At the MACE-MPA-0 (machine-learned potential) level, Zr2ScCo3 (space group Immm) shows a formation energy of -0.30 eV/atom.

At the PBEsol level, Mg2Zn2S3Te (space group R3m) (remark: without LO-TO splitting) shows a highest zone-center phonon of 391 cm-1.